Computed values

With HSE, we obtain for Ga<sub>2</sub>InAs<sub>3</sub> (#25) a theoretical band gap of 0.84 eV.